Crystal; Symmetry; System; Method; Remark; Result
ZrCoNiSi2; I-4m2; +1% uniaxial strain along [001]; hybrid DFT (HSE06); -; magnetization M 0.33 μB/atom
HfMoN; P4/nmm, No. 129; -; DFT (PBEsol); -; "single-crystal elastic constant C33 487.9 GPa; single-crystal elastic constant C44 123.1 GPa; isotropically averaged Drude plasma energy 5.099 eV; free-carrier plasma energy in the ab plane 5.230 eV; c-axis Drude plasma frequency 4.826 eV; orientationally averaged ρλ figure of merit 11.84 10⁻¹⁶ Ω m²"
Sc2In2GaN5; C2/m; -; PET-OMat-S (machine-learned potential); -; bulk modulus B_0 173 GPa
ilmenite-type GeO3Zn; -; +3% biaxial strain in (11-20), no Poisson relaxation; DFT (PBEsol); -; "strain energy E_s 20.37 meV atom⁻¹; average of the two in-plane principal stresses (tension taken as positive) 9.971 GPa"
CSnV2 MAX phase; P6_3/mmc, No. 194; -; DFT (r2SCAN); -; "phonon-limited basal-plane resistivity at room temperature 20.80 uOhm cm; ρ_ph(300 K) along c 44.26 uOhm cm; electron-phonon coupling strength λ 0.492; average distance an electron travels between collisions at room temperature 4.456 nm"
Hg4Se3Te; R-3m; -; DFT (PBEsol); doubtful; electronic DOS in a window of about ±0.2 eV centered on the Fermi energy 0.447 states/eV per atom
Cd2Se3TeZn2; Pm, No. 6; -; evGW@r²SCAN; -; calculated E_g (direct) 1.445 eV
As2Au2Ba; P2_1/m, No. 11; -; DFT (PBEsol); -; "mean NN distance 2.763 angstrom; lattice parameter a 4.706 angstrom; b-axis lattice constant 4.645 angstrom; c-axis lattice parameter 10.25 angstrom; ∠(a, c) of the conventional cell 90.37 degrees; average As-site bond length (first coordination sphere) 2.662 angstrom"
LiLuSSe; R-3m, No. 166; -; r²SCAN+D4; -; V/N 21.1 Å³ per atom
CaGe2Ru2Sr; P4mm, No. 99; -; PET-OMAD-S (machine-learned potential); -; "single-crystal elastic constant C44 26.89 GPa; isotropic Poisson ratio (VRH) 0.223; polycrystalline longitudinal sound velocity 4.061 km/s; isotropic aggregate V_S 2.425 km/s; Debye temperature Θ_D from the average sound velocity 288.3 K"
ordered Mo0.5W0.5Rh3; P-6m2, No. 187; -; TM; -; formation energy from the elements -0.26 eV/atom
Al3AsP2; Pmn2_1, No. 31; -; DFT (PBEsol); -; formation energy from the elements -0.53 eV/atom
Ca2F8Sn; C2/m, No. 12; -; DFT (r2SCAN); -; lowest optical phonon frequency at Γ (imaginary shown as negative) 108.8 1/cm
In2GaAs2P; Cm; -; HISS; -; calculated bandgap 1.24 eV
CaTe4Zn3; P-4m2, No. 115; -; DD-r²SCANH; -; calculated E_g (direct) 2.551 eV
FeNi2Te4; C2/m, No. 12; -; optB86b-vdW; -; electronic DOS in a window of about ±0.2 eV centered on the Fermi energy 0.810 states/eV per atom
Cu2HgPbS4; I-42m, No. 121; -; DFT (r2SCAN); -; formation energy from the elements -0.31 eV/atom
full-Heusler TaFe2Al; Fm-3m; at 16 GPa; DFT (PBEsol); -; "lowest optical phonon frequency at Γ (imaginary shown as negative) 240.4 1/cm; isotropic average of the lattice thermal conductivity tensor at room temperature 41.40 W m⁻¹ K⁻¹; κ_l,avg (300 K, no isotope scattering) 41.80 W m⁻¹ K⁻¹"
La2MgO6Si; C2/m, No. 12; with the lattice vectors of MgLa2TiO6; DFT (r2SCAN); -; "average electronic part of the relative permittivity 4.312; zero-frequency electronic refractive index (directional average) 2.077"
Al3As2Cd3SbSe3; Cm, No. 8; -; DFT (PBEsol); -; "hole effective mass (harmonic mean over directions) 0.187 m0; VRH shear modulus G 24.75 GPa; Hill-averaged Young's modulus 65.01 GPa; frequency of the highest optical mode at Γ in the computed cell 339.0 1/cm; mixing enthalpy with respect to R3m CdAlAsSe and R3m CdAlSbSe -0.390 meV atom⁻¹; isotropic Poisson ratio (VRH) 0.313"
Ge2MgO6Ru; C2/m, No. 12; -; HSE03; doubtful; calculated bandgap 1.01 eV
HLuTe; P-6m2, No. 187; -; DFT (LDA); -; calculated bandgap 1.20 eV
In3Ga2As5; Imm2; -; DFT (r2SCAN); -; V/N 26.1 Å³ per atom
Se2Te2VW; P3m1, No. 156; -; DFT (LDA); doubtful: it includes the strain energy of another functional's geometry; formation energy from the elements -0.41 eV/atom